Computed values

ωB97M-V//r2SCAN+rVV10 run on amorphous Si₃N₄ with 4.3 NH₂ and 4.3 NH per 100 Å² of surface, reaction N-H* + SiPh(OMe)3 → N-SiPh(OMe)2* + MeOH (SiPh(OMe)3 = trimethoxy(phenyl)silane), 1.16 nm² cell (remark: r2SCAN+rVV10 missed its lab check on barriers; its edge-sharing tetrahedra may be unusually reactive; one patch of a glass that a learned potential made; the adsorbed and transition states count from slightly different forms of the surface; the slab has a lower form) finished: ΔE‡ (from the adsorbed state) = 1.45 eV
optB88-vdW//r2SCAN+rVV10 run on amorphous SiO₂ film surface with an areal OH density of 4.1/nm², reaction O-H* + RuCpEt(CO)2 → O-Ru(C5H5)(CO)2* + C2H6 (RuCpEt(CO)2 = dicarbonyl(cyclopentadienyl)(ethyl)ruthenium), 1.45 nm² cell (remark: r2SCAN+rVV10 missed its lab check on barriers; an approximate top, which may be no true saddle; one patch of a glass that a learned potential made; the slab has a lower form) finished: ΔE‡ (from the adsorbed state) = 1.16 eV, transition-state level, with the zero of energy at the separated reactants = -0.15 eV
HSE06-D3(BJ)//r2SCAN+rVV10 run on amorphous HfO₂ film surface with an areal OH density of 6.7/nm², reaction C3H9OSi* + H2O → C3H10OSi + OH* at a full inhibitor layer of hexamethyldisilazane (bound by SiMe3(NHSiMe3) + H* → SiC3H9* + SiC3H11N; 2.5 per nm²), 1.19 nm² cell (remark: r2SCAN+rVV10 missed its lab check on layers' densities and losses; one patch of a glass that a learned potential made) finished: ΔE‡ (from the adsorbed state) = 1.09 eV, transition-state level, with the zero of energy at the separated reactants = 0.20 eV, reaction energy from the separated reactants to the adsorbed products = -0.12 eV, overall reaction energy, separated reactants to separated products = 0.62 eV, energy cost of desorbing the volatile by-product = 0.74 eV
ωB97M-V//r2SCAN+rVV10 run on (2×1)-reconstructed Si(100) with OH/H-capped dimers (one of each per dimer), every OH on the same side of the row, etch step (*Si)2(*SiH)Si(OH) + HBr(g) → (*Si)2SiBr(OH) + *SiH2 (HBr breaking the Si-Si dimer bond), 1.18 nm² cell (remark: r2SCAN+rVV10 missed its lab check on barriers) finished: ΔE‡ relative to the adsorbed state = 1.17 eV, relative energy of the transition state, with the separated reactants as zero = 0.78 eV, energy barrier for the back reaction = 1.94 eV